Simulation summary

With r²SCAN, we obtain for In4PAsSb2 (space group Amm2) a Debye temperature from elastic wave velocities of 229.0 K.
With PET-OMAD-S (machine-learned potential), we obtain for GePbSi5Sn (space group Cm, monoclinic) a Debye temperature from elastic wave velocities of 298.1 K.
With MACE-MPA-0 (machine-learned potential), we obtain for BaFe2O14Si4Sr2 (space group C2, monoclinic) a Debye temperature from elastic wave velocities of 496.9 K.
With GGA-PBEsol, we obtain for BaAuSn (space group P-6m2) a Debye temperature from elastic wave velocities of 161.4 K.